Calculated properties

Formula, Space group, System, Functional, Remark, Result
In adatom on a freestanding 1T-phase ZrS₂ monolayer, -, -, r²SCAN+rVV10 + SOC, "a shallow level, mostly set by the cell's size; depends on the cell's size; such values missed their lab check", (+/0) donor level above the valence band 1.28 eV; (+/0) donor level below the conduction band 0.21 eV; defect level ε(+1/0) with respect to the vacuum level -5.48 eV
hafnon (hafnium orthosilicate), -, "F–N complex (FO–NO), ground-state configuration in each charge state", DD-r²SCAN, its two charges lie on unlike sites or axes; not checked against measurements, "(+/0) donor level above the valence band 3.00 eV; pressure coefficient of the energy separation from the VBM up to the (+1/0) level -5 meV/GPa; pressure dependence of the (+1/0) level depth below E_C, d(E_C − E_T)/dP 29 meV/GPa"
wurtzite gallium(III) nitride, P6₃mc, "F–Mn complex (FN–MnGa), N↑ − N↓ equivalent to 4 μB at q = +2 and 5 μB at q = +1", r²SCAN, this method missed its lab check, (2+/+) double donor level above the valence band 0.55 eV; (2+/+) double donor level below the conduction band 1.82 eV
zinc-blende InP, F-43m, "Tc on In's site, net spin 2 μB at charge +2 and 1 μB at charge +1", r²SCAN, one charge would lose its carrier to a band; this method missed its lab check, (2+/+) double donor level above the valence band -0.03 eV; (2+/+) double donor level below the conduction band 1.06 eV
4H-carborundum, -, "As–H complex (As_Si–Hᵢ), k-type Si site, M = 1 μB (q = +1), M = 0 μB (q = 0), metastable structure at q = +1", HISS, one charge is never the lowest (negative U); this method missed its lab check, (+/0) donor level above the valence band 0.88 eV; (+/0) donor level below the conduction band 2.80 eV
cubic carbon, Fd3̄m, "divacancy (V2) (VC–VC), N↑ − N↓ equivalent to 1 μB at q = -1 and 0 μB at q = -2", HISS, the spin is unsure; may be a broken-symmetry spin state; this method missed its lab check, (−/2−) double acceptor level above the valence band 3.52 eV; (−/2−) double acceptor level below the conduction band 2.50 eV
monoclinic Al₇BN₈, Cm, "Au on the B site (AuB), ordered alloy", G0W0@r²SCAN + r²SCAN relaxation energies, "spin-orbit coupling matters here, and is left out; less sure for a partly filled d or f shell; a lower state may be missing; the host's gap may be too narrow; a doubtful quasiparticle; not converged with the cell's size; not checked against measurements", (+/0) donor level above the valence band 1.11 eV
cubic yttrium(III) oxide, Ia3̄, "Ge–Hf complex (GeY–HfY), ground-state configuration in each charge state", DD-r²SCAN, not checked against measurements, "(−/2−) double acceptor level above the valence band 5.96 eV; pressure coefficient of the energy separation from the VBM up to the (-1/-2) level 25 meV/GPa; pressure dependence of the (-1/-2) level depth below E_C, d(E_C − E_T)/dP 4 meV/GPa"
tetragonal dizinc stannate, P4₁22, In on the Sn site (InSn), r²SCAN with HSE06 band edges + a polaron self-interaction correction, may be too deep; the host's gap may be too narrow; the carriers probably lie mostly on the host's atoms; this method missed its lab check, (0/−) acceptor level above the valence band 0.96 eV; (0/−) acceptor level below the conduction band 2.31 eV
zinc-blende ZnS, F-43m, As on Zn's site, HSE06, a charge may not be stable; the host's gap may be too narrow, (3+/2+) triple donor level above the valence band 0.17 eV; (3+/2+) triple donor level below the conduction band 3.21 eV; (2+/+) double donor level above the valence band 0.39 eV; (2+/+) double donor level below the conduction band 2.99 eV
zinc-blende Si₀.₅Ge₀.₅, F4̄3m, "C–H complex (C_Si–Hᵢ), alloy with ordered site occupancy, spin-only moment 0 μ_B at charge state +1, 1 μ_B at charge state 0", HSE06, the same atoms are lower as another defect, (+/0) donor level above the valence band 0.17 eV; (+/0) donor level below the conduction band 0.92 eV
Y₃Al₅O₁₂ garnet, -, Ar interstitial defect (Arᵢ), DD-RSH-CAM, the carriers may be the host's own; a lower state may be missing; the guest may have taken a host atom's site; the host's gap may be too wide; this method missed its lab check, (2+/0) transition level above the valence band 3.93 eV; (2+/0) transition level below the conduction band 4.15 eV
o-hafnium dioxide, Pca2₁, "In on the Hf site (InHf), N↑ − N↓ equivalent to 1 μB at q = -2 and 0 μB at q = -3", r²SCAN, one charge is never the lowest (negative U); the same atoms are lower as another defect; this method missed its lab check, (2−/3−) triple acceptor level above the valence band 4.51 eV; (2−/3−) triple acceptor level below the conduction band 0.43 eV
zinc-blende gallium(III) phosphide, -, "Mo on the Ga site (MoGa), ground-state configuration in each charge state", DD-r²SCAN, not checked against measurements, "(0/−) acceptor level above the valence band 1.48 eV; pressure coefficient of the energy separation from the VBM up to the (0/-1) level -8 meV/GPa; pressure dependence of the (0/-1) level depth below E_C, d(E_C − E_T)/dP -10 meV/GPa"
vacancy of B beside O on N's site in free-standing monolayer h-BN, -, -, r²SCAN+rVV10, an unsure charge correction; such values missed their lab check, (−/2−) double acceptor level above the valence band 5.79 eV; defect level ε(-1/-2) with respect to the vacuum level -0.26 eV
monoclinic tungstic oxide, P2₁/c, Re on the W site (ReW), HSE06, "spin-orbit coupling matters here, and is left out; not converged with the cell's size; less sure for a partly filled d or f shell; a lower state may be missing; a charge may not be stable; the host's gap is unsure", (+/0) donor level above the valence band 2.57 eV; (+/0) donor level below the conduction band 0.59 eV; (0/−) acceptor level above the valence band 2.68 eV; (0/−) acceptor level below the conduction band 0.48 eV